First-principles data

With r²SCAN shifted to the HSE06 gap, we obtain for CsF₅Sn (P4/mmm, no. 123) a long-wavelength refractive index of 1.41, an optical permittivity ε_opt of 1.98, a real part of the complex refractive index at 589 nm of 1.42, a double refraction at long wavelengths of 0.007, a birefringence Δn at 589 nm of 0.007 and a ν_d of 82.

With r²SCAN+rVV10 shifted to the HSE06 gap, we obtain for Ho₃PaS₈Tl₃ (R-3m, no. 166) a long-wavelength refractive index of 2.37, an optical permittivity ε_opt of 5.63, a real part of the complex refractive index at 589 nm of 2.56, a double refraction at long wavelengths of 0.010, a birefringence Δn at 589 nm of 0.027 and a photon energy at which the direct absorption coefficient reaches 1 μm⁻¹ of 2.09 eV.

Calculations on BKO₃Sr (P6₃/mmc, no. 194) with r²SCAN shifted to the HSE06 gap yield a long-wavelength refractive index of 1.62, an optical permittivity ε_opt of 2.61, a real part of the complex refractive index at 589 nm of 1.63, a double refraction at long wavelengths of 0.015, a birefringence Δn at 589 nm of 0.015 and a ν_d of 60.

Calculations on A-type Pr2O3 (P-3m1) with r²SCAN shifted to the HSE06 gap yield a long-wavelength refractive index of 2.03, an optical permittivity ε_opt of 4.14, a real part of the complex refractive index at 589 nm of 2.07, a double refraction at long wavelengths of 0.030, a birefringence Δn at 589 nm of 0.031 and a ν_d of 38.